Calculated properties

r2SCAN predicts that hafnium(IV) oxide(010) surface in Pmn2_1 (10.2 Å film) has a specific surface energy of 1.0 J m-2.
PBEsol gives BaRu2O6(11-20) surface in P-31m (10.6 Å film) a specific surface energy of 0.7 J m-2.
PBEsol gives MgGa2Al2(100) surface in I4/mmm (6.2 Å film) a specific surface energy of 0.9 J m-2.
r2SCAN gives Mg2GeSi2O8(001) surface in C2/m (7.6 Å film) a specific surface energy of 1.6 J m-2.
PET-MAD-S 1.6 (machine-learned potential) predicts that the (10-10) surface of Mg4Rh2Ag3 in P-3m1 (3.8 Å film) has a specific surface energy of 1.4 J m-2.
r2SCAN gives ordered Hg0.4Zn0.6Se(100) surface in Imm2 (4.1 Å film) a specific surface energy of 0.3 J m-2.
r2SCAN+D3(BJ)-ATM gives SrMgZnGa2(100) surface in I-4m2 (6.5 Å film) a specific surface energy of 1.1 J m-2.
r2SCAN gives the (001) surface of Na3NbSe4 in I-43m (7.4 Å film) a specific surface energy of 0.2 J m-2.